DFT results

Task: estimate the PBEsol on r2SCAN geometries result for dissolved Fe in IrSi (space group Pnma) (rich limits set by the pure elements or spontaneous vacancies, ignoring other compounds) (remark: the same calculation in r2SCAN missed its lab check; this route is in doubt).
Answer: equilibrium activation energy for diffusion by the Ir vacancy mechanism, relative to its most stable site (Ir-rich limit) 4.65 eV and equilibrium Ea for Ir-vacancy-assisted diffusion from the ground-state site, Si-rich 3.19 eV